{"compound": "Rb3TaTe4", "space_group": "No. 217", "method": "HSE06", "calculated smallest direct gap [eV]": 2.089, "hole mass (harmonic mean over directions) [m_e]": 0.894}
{"compound": "NaBaAgSnS4", "space_group": "No. 82", "method": "HSE06", "calculated smallest direct gap [eV]": 2.789, "hole mass (harmonic mean over directions) [m_e]": 0.990}
{"compound": "C6H2F4O2", "space_group": "No. 14", "system": "under an applied pressure of 1.5 GPa", "method": "r²SCAN+D3(BJ)", "calculated smallest direct gap [eV]": 3.342}
{"compound": "LiZn2ScO4", "space_group": "No. 121", "method": "HSE06", "calculated smallest direct gap [eV]": 4.558}
{"compound": "dicyanogen", "space_group": "No. 61", "system": "under an applied pressure of 1 GPa", "method": "rev-vdW-DF2", "calculated smallest direct gap [eV]": 4.184}
{"compound": "C4H8N2S4", "space_group": "No. 12", "method": "HSE06+D3(BJ)", "calculated smallest direct gap [eV]": 1.813, "hole mass (harmonic mean over directions) [m_e]": 0.989}
{"compound": "Rb2Si2Se5", "space_group": "No. 15", "system": "-3.6% (001) biaxial strain", "method": "GW (G₀W₀@PBEsol)", "calculated smallest direct gap [eV]": 3.822}
{"compound": "Pb2Zr3O8", "space_group": "No. 12", "system": "+1.5% (010) biaxial strain", "method": "HSE06", "calculated smallest direct gap [eV]": 4.725, "energy relative to the unstrained cell [meV/atom]": 1.986, "mean in-plane stress, positive in tension [GPa]": 1.575}
{"compound": "NaAgCdSeS", "space_group": "No. 156", "system": "uniaxial strain ∥ [1-100]: +3%", "method": "r2SCAN", "remark": "doubtful: the gap is so narrow that the bands may be crossed or inverted", "calculated smallest direct gap [eV]": 0.088}
{"compound": "Ge2H2Cl4", "space_group": "No. 14", "method": "r2SCAN", "calculated smallest direct gap [eV]": 4.540}
{"compound": "Sc5InN6", "space_group": "No. 10", "method": "TPSS", "calculated smallest direct gap [eV]": 0.570}
{"compound": "Cs2Rb2HgSb2", "space_group": "No. 166", "system": "-2% (0001) biaxial strain", "method": "HSE06", "calculated smallest direct gap [eV]": 1.461, "hole mass (harmonic mean over directions) [m_e]": 1.175, "energy relative to the unstrained cell [meV/atom]": 3.157, "mean in-plane stress, positive in tension [GPa]": -0.468}
{"compound": "Ta4Ir5P5", "space_group": "No. 82", "system": "under an applied pressure of 2 GPa", "method": "r2SCAN", "calculated smallest direct gap [eV]": 1.216}
{"compound": "indium(III) oxide", "space_group": "No. 12", "system": "under an applied pressure of 8 GPa", "lab value": "In2O3 (cubic, Ia-3) at ambient pressure: band gap = 2.8 eV", "method": "PBEsol", "calculated smallest direct gap [eV]": 0.915}
{"compound": "Hf2FePtSb2", "space_group": "No. 122", "method": "r²SCAN+rVV10", "calculated smallest direct gap [eV]": 1.371}
{"compound": "Ca2Li2STeF2", "space_group": "No. 99", "method": "HSE12s", "calculated smallest direct gap [eV]": 3.009}
{"compound": "SiSb4Se7", "space_group": "P-3m1", "method": "HSE06", "remark": "doubtful", "calculated smallest direct gap [eV]": 0.363}
{"compound": "C7H5P", "space_group": "No. 7", "method": "r2SCAN", "calculated smallest direct gap [eV]": 3.394}
{"compound": "SrSbS4", "space_group": "No. 2", "system": "+1.5% (001) biaxial strain", "method": "HSE06", "calculated smallest direct gap [eV]": 1.846}
{"compound": "ZnHgSSe", "space_group": "No. 156", "system": "-1.5% (10-10) biaxial strain", "method": "vdW-DF-C09", "calculated smallest direct gap [eV]": 0.501}
{"compound": "SnGe11", "space_group": "No. 21", "system": "(010) biaxial strain, ε_∥ = -1.5%, ε_⊥ = 0", "method": "HSE06", "calculated smallest direct gap [eV]": 0.626}
{"compound": "LiNbO3-type zinc metastannate", "space_group": "No. 161", "lab value": "band gap = 3.4 eV", "method": "BEEF-vdW", "calculated smallest direct gap [eV]": 1.130}
{"compound": "pyrochlore indium germanate", "system": "-0.75% (111) biaxial strain", "lab value": "unstrained In2Ge2O7 (C2/m): band gap = 4.43 eV", "method": "HSE06", "calculated smallest direct gap [eV]": 3.264, "energy relative to the unstrained cell [meV/atom]": 1.262, "mean in-plane stress, positive in tension [GPa]": -2.373}
{"compound": "C3H12AlN", "space_group": "R3m", "system": "at 3 GPa", "method": "GW (G₀W₀@PBEsol)", "calculated smallest direct gap [eV]": 8.214}
{"compound": "SrCaCu4O4", "space_group": "I-4m2", "system": "+4.5% shear strain between [100] and [001]", "method": "PBEsol", "calculated smallest direct gap [eV]": 1.461}
{"compound": "Be2Zn3S3Te2", "space_group": "No. 160", "system": "shear strain of +1.8% between the [0001] and [1-100] directions", "method": "HSE06", "calculated smallest direct gap [eV]": 1.495, "hole mass (harmonic mean over directions) [m_e]": 0.310, "energy relative to the unstrained cell [meV/atom]": 0.610, "shear stress [GPa]": 0.516}
{"compound": "GeH3BrClF", "space_group": "No. 62", "method": "HSE06+D3(BJ)", "calculated smallest direct gap [eV]": 3.947, "hole mass (harmonic mean over directions) [m_e]": 2.562}
{"compound": "NaScW2O8", "space_group": "No. 164", "system": "fixed NaAlW2O8 cell", "method": "DD-r²SCANH", "calculated smallest direct gap [eV]": 7.217, "median energy of the optical transitions [eV]": 11.37}
{"compound": "Li2O", "space_group": "Pnma", "system": "at 12 GPa", "method": "PBEsol", "calculated smallest direct gap [eV]": 6.852}
{"compound": "KC2N2I", "space_group": "C2/m", "system": "-1% uniaxial strain along [010]", "method": "DD-RSH-CAM", "calculated smallest direct gap [eV]": 8.045}
{"compound": "CCl3F3Si", "space_group": "No. 12", "method": "r²SCAN0", "calculated smallest direct gap [eV]": 9.049}
{"compound": "C4H6Se2", "space_group": "No. 43", "method": "HSE06+D3(BJ)", "calculated smallest direct gap [eV]": 4.120}